- Na2CaEuF8 (I-4m2): DFT-r2SCAN europium 5d occupation number per atom 1.0, occupied Eu 5d band centre relative to the VBM -2.46 eV, europium 4f occupation number per atom 5.9, occupied Eu 4f band centre relative to the VBM -1.60 eV, fluorine 2p occupation number per atom 5.6, occupied F 2p band centre relative to the VBM -1.46 eV
- CaMg8Ni4 (I4/mmm): DFT-r2SCAN nickel 3d occupation number per atom 9.1, EF-referenced center of mass of the occupied Ni 3d partial DOS -1.45 eV
- Sr2Pd7In12 (P-6): DFT-r2SCAN palladium 4d occupation number per atom 9.4, EF-referenced center of mass of the occupied Pd 4d partial DOS -3.24 eV, indium 5s occupation number per atom 1.1, EF-referenced center of mass of the occupied In 5s partial DOS -5.75 eV, indium 5p occupation number per atom 2.1, EF-referenced center of mass of the occupied In 5p partial DOS -3.21 eV
- Li2PbThSe4 (P2/m): r2SCAN+rVV10 selenium 4p occupation number per atom 4.7, occupied Se 4p band centre relative to the VBM -2.26 eV
- K2HfGe2O7 (C2/c): DFT-r2SCAN germanium 4p occupation number per atom 1.0, occupied Ge 4p band centre relative to the VBM -3.62 eV, oxygen 2p occupation number per atom 5.1, occupied O 2p band centre relative to the VBM -1.80 eV
- RbMnVCl6 (C2): r2SCAN+U+rVV10 chlorine 3p occupation number per atom 5.6, occupied Cl 3p band centre relative to the VBM -2.50 eV
- Y6Ir2Ge (Immm): DFT-r2SCAN yttrium 4d occupation number per atom 2.0, EF-referenced center of mass of the occupied Y 4d partial DOS -1.97 eV, iridium 5d occupation number per atom 8.1, EF-referenced center of mass of the occupied Ir 5d partial DOS -2.92 eV, germanium 4s occupation number per atom 1.5, EF-referenced center of mass of the occupied Ge 4s partial DOS -8.55 eV
- Na2Fe(AsO4)(CO3) (P21/m): r2SCAN+U iron 3d occupation number per atom 5.6, occupied Fe 3d band centre relative to the VBM -5.93 eV, carbon 2p occupation number per atom 1.4, occupied C 2p band centre relative to the VBM -5.76 eV, arsenic 4s occupation number per atom 0.5, occupied As 4s band centre relative to the VBM -9.14 eV